DFT results

Compound  Space group  Case  Method  Result
zinc selenogallate (ZnGa₂Se₄)  No. 227  -  AM05  hole mass (harmonic mean over directions) 0.548 m_e
CoPt₂Ni₅  No. 65  at the lattice parameters of CoFe₂Ni₅  DFT-PBEsol  mean distance to the nearest neighbour 2.443 Å; mean distance from the Pt site to its 12 nearest neighbours 2.464 Å
C₂₈H₁₄O₆  No. 14  at 4 gigapascals  r2SCANh  calculated smallest direct gap 0.986 eV
LaIr2AsSi  I4mm  -  PET-OMat-S (machine-learned potential)  elastic constant C44 69.30 GPa; Poisson's ratio (Hill average) 0.261; longitudinal speed of sound in a polycrystal 4.512 km/s; transverse speed of sound in a polycrystal 2.567 km/s; elastic Debye temperature 322.5 K
Al₇N₂P₂As₃  No. 8  -  SevenNet-0 (machine-learned potential)  lowest optical phonon at the zone centre (negative if imaginary) 79.54 cm⁻¹
Cu₂MgGeTe₄  No. 82  -  MACE-MPA-0+D3(BJ) (machine-learned potential)  shear modulus (Hill average) 12.65 GPa; Young's modulus (Hill average) 34.86 GPa; elastic constant C11 56.67 GPa; elastic constant C12 41.45 GPa; elastic constant C13 43.37 GPa; elastic constant C33 59.48 GPa
Ca₄ZnPb₂  No. 166  -  PET-MAD-S 1.6 (machine-learned potential)  shear modulus (Hill average) 24.41 GPa; Young's modulus (Hill average) 58.37 GPa; elastic constant C11 65.11 GPa; elastic constant C12 15.99 GPa; elastic constant C13 14.66 GPa; elastic constant C33 66.80 GPa
HfSnSe₂Te₂  No. 6  (001) in-plane biaxial strain of -3%, no out-of-plane cell relaxation  r2SCAN+D3(BJ)  density of states within about 0.4 eV of the Fermi level 0.241 states/eV per atom; energy relative to the unstrained cell 20.29 meV/atom; mean in-plane stress, positive in tension -3.902 GPa